First-principles data

Calculations on (cyclopentadienyl)tris(dimethylamido)hafnium adsorbed on alpha-cristobalite SiO2(101) with 4.9 surface NH2 sites/nm² (1.63 nm² cell) with transition-state theory on optB88-vdW//r2SCAN+rVV10 (remark: not checked against measurements; the slab has a lower form; the surface is metastable, as it has a lower form) yield a Arrhenius activation energy of molecular desorption (250 °C) of 0.96 eV, a log10 of the rate constant of molecular desorption in s⁻¹ (150 °C) of 7.3, a log10 of the rate constant of molecular desorption in s⁻¹ (250 °C) of 9.5, a log10 of the rate constant of molecular desorption in s⁻¹ (350 °C) of 11.0 and a log10 of the rate constant of molecular desorption in s⁻¹ (450 °C) of 12.0.
Calculations on the reaction CCTBA → Co2(CO)5(C6H10)* + CO* (CCTBA = dicobalt hexacarbonyl tert-butylacetylene) at a full inhibitor layer of aniline (bound by aniline → C6H6N* + ½ H2; 5.4 per nm²), less one molecule per cell, on bare Cu(111) (1.48 nm² cell) with r2SCAN+rVV10 (remark: a surface atom is drawn up, over an unknown barrier; an unconfirmed saddle) yield a Bader charge of the reacting Cu atom at the transition state of 0.55 e, a Bader charge of the reacting Co atom at the transition state of 0.64 e and a Bader charge of the reacting C atom at the transition state of 0.91 e.